First-principles data

Calculations on LiTbSe2 [R-3m] with GW (G0W0 from r2SCAN) (remark: 4f levels left out) yield a calculated energy gap of 3.02 eV.
With r2SCAN, we obtain for rhombohedral FrSr₂IO₆ [R3, rhombohedral] a calculated energy gap of 3.12 eV.
Calculations on Cs2SrBrCl3 [Immm] with HSE06 yield a calculated energy gap of 6.01 eV.
With HSE06, we obtain for orthorhombic Ca₁₁GaP₉ [Iba2, orthorhombic] a calculated energy gap of 2.16 eV.
With r2SCAN, we obtain for Gd6C2O3N [C2/m] a calculated energy gap of 0.00 eV.
Calculations on monoclinic NaLa(SeO₃)₂ [P2₁/c, monoclinic] with r2SCAN yield a calculated energy gap of 4.09 eV.
With HSE06, we obtain for triclinic Cs₂FeBr₄ [P-1, triclinic] a calculated energy gap of 3.58 eV.
Calculations on tetragonal FeAlO₄ [I4₁md, tetragonal] with HSE06 yield a calculated energy gap of 0.51 eV.
With HSE06, we obtain for tetragonal PmTeCl [P4/nmm, tetragonal] (remark: 4f levels left out) a calculated energy gap of 1.01 eV.
With HSE06, we obtain for monoclinic CuNb₂Se₄S₂ [C2/m, monoclinic] a calculated energy gap of 0.00 eV.
With HSE06, we obtain for monoclinic PdAu₂ [C2/m, monoclinic] a calculated energy gap of 0.00 eV.
With r2SCAN, we obtain for tetragonal Zr₄Co₃In₁₆ [P4/mmm, tetragonal] a calculated energy gap of 0.00 eV.